First-principles data

β-tritin tetranitride (No. 176), (10-10) facet, 7.6 Å thick
functional: DFT-r2SCAN
average nearest-neighbor distance ⟨d<sub>NN</sub>⟩: 2.009 Å
slab thickness d between the centres of the outermost atoms: 7.793 Å
shortest interatomic distance: 1.961 Å

orthorhombic Ag1 Bi1 Cl2 O1 (No. 63), two-dimensional crystal, 1 layer thick
functional: r2SCAN+D3(BJ)
average nearest-neighbor distance ⟨d<sub>NN</sub>⟩: 2.421 Å
z<sub>max</sub> − z<sub>min</sub> of the atomic positions: 5.026 Å
unit-cell edge length a: 3.543 Å
lattice parameter b: 8.671 Å

orthorhombic Ge1 Ni4 Si1 (No. 31), (100) facet, 5.6 Å thick
functional: DFT-PBEsol
average nearest-neighbor distance ⟨d<sub>NN</sub>⟩: 2.310 Å
slab thickness d between the centres of the outermost atoms: 4.110 Å
shortest interatomic distance: 2.243 Å

TiMoN2 (P-6m2), (11-20) surface, 7.1 Å film
functional: DFT-PBEsol
average nearest-neighbor distance ⟨d<sub>NN</sub>⟩: 2.054 Å
slab thickness d between the centres of the outermost atoms: 5.602 Å
shortest interatomic distance: 1.965 Å

rhombohedral As4 Fe1 Ni1 (No. 166), (11-20) facet, 6.1 Å thick
functional: DFT-PBEsol
remark: doubtful
average nearest-neighbor distance ⟨d<sub>NN</sub>⟩: 2.370 Å
slab thickness d between the centres of the outermost atoms: 4.103 Å
shortest interatomic distance: 2.280 Å

trigonal Al1 Ga1 N1 P1 (No. 156), (11-20) facet, 7.0 Å thick
functional: DFT-r2SCAN
average nearest-neighbor distance ⟨d<sub>NN</sub>⟩: 1.978 Å
slab thickness d between the centres of the outermost atoms: 6.338 Å
shortest interatomic distance: 1.797 Å

Au1 Sn1, (10-10)-oriented film, ≈8 Å thick, Sn → Pd substitution at the outermost Sn sites
functional: DFT-PBEsol
remark: doubtful
average nearest-neighbor distance ⟨d<sub>NN</sub>⟩: 2.718 Å
z<sub>max</sub> − z<sub>min</sub> of the atomic positions: 3.778 Å

tetragonal Au2 Cs1 Na1 (No. 123), (110) facet, 5.6 Å thick
functional: DFT-PBE
average nearest-neighbor distance ⟨d<sub>NN</sub>⟩: 3.145 Å
slab thickness d between the centres of the outermost atoms: 3.307 Å
shortest interatomic distance: 2.948 Å

hexagonal C2 Si1 Ta1 (No. 186), (10-10) facet, 5.5 Å thick
functional: DFT-PBEsol
average nearest-neighbor distance ⟨d<sub>NN</sub>⟩: 1.916 Å
slab thickness d between the centres of the outermost atoms: 3.924 Å
shortest interatomic distance: 1.834 Å

orthorhombic Lu2 N3 Y1 (No. 71), (010) facet, 4.8 Å thick
functional: DFT-PBE
average nearest-neighbor distance ⟨d<sub>NN</sub>⟩: 2.245 Å
slab thickness d between the centres of the outermost atoms: 2.447 Å
shortest interatomic distance: 2.223 Å

zinc-blende CdSe (F-43m), (110) surface, 6.5 Å film
functional: DFT-PBEsol
average nearest-neighbor distance ⟨d<sub>NN</sub>⟩: 2.593 Å
slab thickness d between the centres of the outermost atoms: 4.650 Å
shortest interatomic distance: 2.576 Å

rhombohedral diantimony tritelluride, two-dimensional crystal, 2 monolayers
functional: r2SCAN+D3(BJ)
average nearest-neighbor distance ⟨d<sub>NN</sub>⟩: 3.028 Å
z<sub>max</sub> − z<sub>min</sub> of the atomic positions: 17.72 Å
mean interlayer d-spacing: 10.36 Å